DFT results

transition-state theory on optB88-vdW//r2SCAN+rVV10 gives tricarbonyl(trimethylenemethane)ruthenium adsorbed on a full inhibitor layer of pyridine (bound by pyridine → C5H4N* + ½ H2; 4.7 per nm²) on clean W(110) (1.48 nm² cell, gas at 10 Pa) (remark: not checked against measurements; with estimated vibrations) a log10 θ$_{mol}$,eq (fractional, non-reactive) at 250 °C of -8.8.
harmonic transition-state theory on r2SCAN+rVV10//rev-vdW-DF2 gives SiCl$_2$OC(CH$_3$)(CHC(CH$_3$)(O))* → acac* + SiCl$_2$* on Ni/Si-terminated NiSi(111) (acac: acetylacetonate) (remark: the same calculation in rev-vdW-DF2 missed its lab check on barriers; the surface itself rearranges) a 200 °C forward rate constant, log10(k/s⁻¹) of 1.4, a 300 °C forward rate constant, log10(k/s⁻¹) of 3.6 and a 400 °C forward rate constant, log10(k/s⁻¹) of 5.2.
scalar-relativistic r2SCAN gives an isolated pair of neutral Mn and Sb atoms (lowest electronic state found, relative to the separate atoms) (remark: not checked against measurements) an interaction potential at an internuclear distance of 0.7 Å of 625.6 eV, an interaction potential at an internuclear distance of 0.8 Å of 387.2 eV, an interaction potential at an internuclear distance of 0.9 Å of 250.9 eV, an interaction potential at an internuclear distance of 1 Å of 164.6 eV, an interaction potential at an internuclear distance of 1.1 Å of 107.7 eV and an interaction potential at an internuclear distance of 1.2 Å of 70.03 eV.
r²SCAN predicts that B2 InRh (r2SCAN structure) (remark: the lattice has imaginary phonons at 295 K in one or more functionals) has an areal ballistic conductance for transport normal to the (001) plane of 0.590 ×10¹⁵ S/m², an areal ballistic conductance for transport normal to the (110) plane of 0.543 ×10¹⁵ S/m² and an areal ballistic conductance for transport normal to the (111) plane of 0.561 ×10¹⁵ S/m².
HSE06 gives P42/nmc HfO$_2$ containing 6.25 cation% Gd, 6.25 cation% Sc and compensating vacancies on 3.12% of O sites (stress-free, one quasi-random Hf28Gd2Sc2O62 cell) (remark: not checked against measurements; the tetragonal cell is distorted, and is tetragonal only on average) a shortest cell edge in the pseudocubic setting of 5.107 Å, a median of the three pseudocubic lattice parameters of 5.110 Å and a longest cell edge in the pseudocubic setting of 5.143 Å.
HSE06 ΔSCF on r2SCAN+rVV10 geometries gives a surface Al atom (bonded to 3 O, and to N of the adsorbate; 0.3 Å above the adsorbate-free surface's top heavy atom) beside intact adsorbed SiH2(NHtBu)2 on bare α-Al2O3(0001) (coverage 0.73 per nm²) (remark: its lab check passed, but had no case like this; partly dissociated, with a bond stretched by over 18%; a bond of the surface opens) an Al 2p3/2 binding energy shift relative to the substrate peak of -0.78 eV.
r2SCAN (VASP) gives boron occupying the carbon site at a single Shockley fault with (3,1) stacking on the (0001) plane of SiC (space group P6$_3$mc, hexagonal) (4H polytype, Zhdanov numbers counted towards the Si face, charge -1, relative to its cubic site in the bulk on the polar fault's lower-energy side) (remark: not checked against measurements; uncertain by about 0.005 eV from the potential step across the fault) a segregation energy in a cubic-stacked layer 0.9 Å from the fault centre towards the cation face of -0.053 eV, a site energy at 1.6 Å from the fault center toward the anion face (cubic stacking) of 0.038 eV, an E$_{site}$ at d = 3.5 Å from the fault center (cation-face side, hexagonal layer) of -0.012 eV, a site energy E$_{site}$ in hexagonal (ABA) stacking at a distance of 4.1 Å from the central plane of the fault in the anion-face direction of 0.083 eV and a site energy E$_{site}$ in hexagonal (ABA) stacking at a distance of 14.2 Å from the central plane of the fault in the anion-face direction of 0.085 eV.
r2SCAN+rVV10 gives HfCl$_4$ adsorbed on Cl-terminated Si(100)-(2×1) with one Cl per dimer atom (coverage 0.85 per nm², intact) a closest nonbonded contact between adsorbate Hf and surface Cl of 3.69 Å and a largest change in Hf-Cl bond length on adsorption of 0.008 Å.
r²SCAN predicts that a Zn atom (bonded to 4 O; 2.01 Å from the defect) at an O vacancy (charge +2; the missing O was bonded to 1 In and 3 Zn; nearest metals Zn at 2.0 Å, Zn at 2.2 Å, Zn at 2.5 Å, In at 2.6 Å and Zn at 3.4 Å) in amorphous indium-zinc oxide (1:1 In:Zn) (remark: such values missed their lab check; a learned potential made the glass) has a ⁶⁷Zn quadrupole coupling C_Q (eQV_zz/h) of -21.0 MHz and an asymmetry parameter of the nuclear quadrupole interaction of 0.22.
r2SCAN on r2SCAN+rVV10 geometries predicts that a C atom (in a molecule with no bond to the surface; bonded to 3 H and C) of intact adsorbed Si(nPr)Cl3 on amorphous SiO2 with 4.1 OH per nm² (coverage 0.69 per nm²) (remark: one small patch, and a learned potential made the glass; the surface is metastable, as it has a lower form) has a ground-state QTAIM charge of C of -0.01 e, a Bader charge on C in the core-hole state, including the charge of the hole of -1.13 e and an adsorbate's uptake of Bader electrons in response to core ionisation (overstates the charge transfer) of 0.06.
PBEsol ΔSCF on HSE06 geometries predicts that a Hf atom (bonded to 7 O at 1.99 to 2.83 Å; 2.9 Å into the amorphous HfO2 from the interface) in a stack of HfO$_2$ film on the Ga-terminated GaAs(001) substrate (remark: atoms' shifts narrowly missed their lab check; one small model of the interface; the frozen core made Hf's shifts 21% too large in test molecules) has a Hf 4f core-electron binding energy shift (ΔCEBE), with the a-HfO$_2$ interior average set to zero of -0.23 eV, an initial-state Hf 4f CLS (vs. a-HfO$_2$ interior average) of -0.17 eV and a Hf 4f final-state shift vs. the mean BE inside the a-HfO$_2$ layer of -0.06 eV.
PBEsol ΔSCF on HSE06 geometries gives an N atom (bonded to 4 Ga at 1.94 to 1.95 Å; 5.0 Å from the defect's centre; 4.0 Å into the GaN from the interface at the Ga face (0001) of GaN) at interstitial H (charge -1; 5.2 Å into the GaN from the interface at the Ga face (0001) of GaN) in a stack of polar-oriented GaN with SiO$_2$ overlayers (remark: atoms' shifts narrowly missed their lab check; one small model of the interface) a N 1s chemical shift relative to the same atom in the absence of the defect of -0.27 eV, a N 1s core-level shift in the initial-state approximation, with respect to the same atom in the absence of the defect of -0.29 eV and a final-state relaxation contribution to the N 1s BE shift vs. the same atom with no defect of 0.02 eV.
ωB97M-V/C-PCM//B3LYP-D4 predicts that the HF-assisted hydrolysis of the Si–F bond in Si(OH)$_2$F-F in aqueous solution (3 further explicit waters, etchant at 1 mol/L, an alternative to the lowest path found, associative path) (remark: this method missed its lab check) has an activation free energy at 25 °C (largest rise from the reactants or any earlier minimum) of 69.6 kJ/mol.
a collision-limit estimate on ωB97M(2)//PBE0-D3(BJ) gives the gas-phase reaction SiH2(OMe2) → SiH2 + Me2O (remark: not checked against measurements) a maximum possible log10 k∞ at 200 °C, k∞ in s⁻¹ of 7.6, a maximum possible log10 k∞ at 300 °C, k∞ in s⁻¹ of 9.2 and a maximum possible log10 k∞ at 400 °C, k∞ in s⁻¹ of 10.4.
ωB97M-V//ωB97X-D3(BJ) predicts that the gas-phase ligand exchange Ir(hfac)(CO)2 + AlH3 → IrH(CO)2 + AlH2(hfac) (hfac: hexafluoroacetylacetonate) has a κ$_{Eck}$ at 100 °C for the highest-lying TS of 1, a κ$_{Eck}$ at 200 °C for the highest-lying TS of 1, a κ$_{Eck}$ at 300 °C for the highest-lying TS of 1 and a κ$_{Eck}$ at 400 °C for the highest-lying TS of 1.
ωB97M-V//ωB97X-D3(BJ) predicts that the gas-phase dissociative electron attachment e⁻ + Rh(dmae)2 → Rh(dmae)⁻ + dmae (dmae: 2-dimethylaminoethoxo) (remark: not checked against measurements; a ground state's spin is unsure) has a thermochemical threshold E$_{th}$(0 K) of 4.47 eV.
r²SCAN predicts that indium-doped Si$_3$Ge (P-4m2) with [In_Ge] = 1.5×10²¹ cm⁻³ (12.5% of that sublattice) (ordered alloy, periodic array of neutral dopants, at the undoped r2SCAN lattice, no spin-orbit coupling) (remark: not checked against measurements) has a depth of the Fermi level below the VBM (pristine host, same hole density, compensating jellium) of 0.428 eV.
r2SCAN+rVV10 predicts that the reaction O-H* + MoOF4 → O-MoOF3* + HF on amorphous WO$_3$, OH coverage 4.1 nm⁻² (native WOx model) (1.46 nm² cell) (remark: one patch of a glass that a learned potential made) has a d(Mo–O) of the new bond in the product of 1.86 Å.
rev-vdW-DF2//r2SCAN+rVV10 predicts that the removal of one surface atom as HfF4(g) on initially bare m-HfO$_2$($\bar{1}$11) after substitution of 3.1 O/nm² by 2 F per O removed (1.31 nm² cell) (remark: not checked against measurements; an upper bound) has a minimum removal energy over the sites sampled, any ligands coming from the surface of 5.83 eV.
r2SCAN+rVV10//rev-vdW-DF2 gives the cyclo[CCCH$_2$CHCHCCH$_2$CH] surface species on rhodium (111) (remark: the same calculation in rev-vdW-DF2 missed its lab check; the slab's lower magnetic state isn't used) a ΔE$_{form}$ (ref. CH$_4$(g) and H$_2$(g)) of 8.39 eV.
rev-vdW-DF2 gives the reaction of adsorbed Mo(NH)F$_3$ to form adsorbed Mo(HF)NF$_2$ at the molybdenum/nitrogen-terminated (001) face of beta-phase Mo$_2$N (remark: this method puts whole depositions too far uphill) an energy of reaction with all species adsorbed separately of 1.82 eV.
ωB97M-V//ωB97X-D3(BJ) predicts that the reactant complex of the gas-phase silylation AlCl3 + SiHCl3 → Al(SiCl3)Cl2 + HCl (singlet) (remark: not checked against measurements) has a ΔH(298 K) relative to separated reactants of -36.6 kJ/mol.
ωB97M-V//ωB97X-D3(BJ) gives gaseous SnF2(NH2)2 (name: diamidodifluorotin) (remark: not checked against measurements) a vertical ionization potential of 10.81 eV, an adiabatic ionization potential of 9.69 eV, an electron affinity (vertical) of 0.00 eV, an adiabatic electron affinity of 1.16 eV and a VDE (anion) of 2.70 eV.
CCSD(T)//ωB97X-D3(BJ) predicts that the gas-phase dissociation TeH(tBu) → Te(tBu) + H (remark: not checked against measurements) has a bond dissociation energy (BDE) at 0 K of 2.73 eV.
LAK gives IrTe2 (space group P-3m1) (r2SCAN structure) (remark: without dispersion, so weakly bound layers or chains may lie too far apart) a mean Fermi velocity v$_F$ of 6.55 ×10⁵ m/s.
PBEsol ΔSCF on HSE06 geometries predicts that a Si atom (bonded to 2 O at 1.64 to 1.65 Å and 2 Si at 2.39 to 2.41 Å; 1.6 Å from the defect's centre; 1.4 Å into the Si from the interface) at a regular Si-Si bond with added H (charge -1; 1.6 Å into the Si from the interface) in a stack of SiO$_2$/Si(001) (model 2) (remark: atoms' shifts narrowly missed their lab check; one small model of the interface; the frozen core made Si's shifts 12% too large in test molecules) has a Si 2p binding energy shift with respect to the average in the interior of defect-free silicon of 0.63 eV, an initial-state contribution to the Si 2p core-level shift relative to the mean line position inside the defect-free Si of 0.06 eV and a Si 2p BE shift due to core-hole screening, relative to the mean line inside the Si in the absence of the defect of 0.57 eV.
PBEsol ΔSCF on r2SCAN+rVV10 geometries gives a C atom (bonded to 2 H, N and C) of intact adsorbed BuNH2 on NH$_2$/NH-terminated a-Si$_3$N$_4$ (4.3 NH$_2$ nm⁻², 4.3 NH nm⁻²) (coverage 0.86 per nm²) (remark: not checked against measurements; one small patch, and a learned potential made the glass; the surface is metastable, as it has a lower form; a bond of the surface opens) a core-level C 1s binding-energy shift (relative to C bonded to 2 H, N and C in gaseous BuNH2) of -0.35 eV.
GGA-PBEsol predicts that oxygen vacancy in TiN(001)/monoclinic ZrO$_2$(010)/TiN(001) capacitor stack with 5.5 nm⁻² of additional oxygen (2.0 Å from the electrode's outer plane at interface 1, at a site bonded to 1 Ti + 2 Zr, 9.2×10¹³ per cm²) (remark: one site in one model; the defect moves or rebonds away from this site; includes another atom's leaving its site) has a Bader electron transfer from the defect to the electrode of 1.03.
r2SCAN-D4//ωB97X-D3(BJ) predicts that the gas-phase dissociative electron attachment e⁻ + ZrEt4 → ZrEt3 + C2H5⁻ (remark: not checked against measurements) has a thermochemical threshold E$_{th}$(0 K) of 3.14 eV.
r2SCAN on r2SCAN+rVV10 geometries gives an M-phase (P21/c) ZrO$_2$ ($\bar{1}$11) film with 5 layers of metal ions and vacuum on both sides (with 4 H2O taken up on each face per 44 Å² cell) (remark: not checked against measurements) a relative energy ΔE taking the bulk m-phase (P21/c) and isolated H$_2$O at 0 K as zero of -115.6 meV per cation.
dielectric-dependent range-separated hybrid r2SCAN predicts that Si on Mo's site in free-standing monolayer 2H-MoSe2 (remark: such values missed their lab check) has a (-1/-2) defect level above the top of the valence band of 2.19 eV, a (-1/-2) defect level below the bottom of the conduction band of 0.24 eV and a position of the -1/-2 defect transition level relative to E$_{vac}$ of -3.79 eV.
HSE06 ΔSCF on r2SCAN geometries predicts that F on O's site next to a vacancy of O in HfZrO4 (space group Pc) (polar orthorhombic phase, Hf and Zr in alternate (001) planes, charge +1, on the O site with 2 Hf at 2.12 to 2.24 Å and 2 Zr at 2.15 to 2.26 Å and the O site with 2 Hf at 2.04 to 2.13 Å and 1 Zr at 2.17 Å, atom: O with 2 Hf at 2.11 to 2.15 Å and 2 Zr at 2.18 to 2.23 Å, 2.7 Å from the defect) (remark: such values missed their lab check) has a ΔE$_B$(O 1s) relative to the same site in the perfect lattice of 0.36 eV and an O 1s BE shift referenced to the mean over O sites in the pristine host of 0.59 eV.